Simulation summary

At the RPBE//r2SCAN+rVV10 level, the reaction Mg(HCOO)2* → Mg vacancy + Mg(HCOO)2(g) at a top Mg atom (originally bonded to 5 Cl) on MgCl2(10-14) (1.56 nm² cell) (remark: not checked against measurements) shows an E_des of the etch product of 1.43 eV.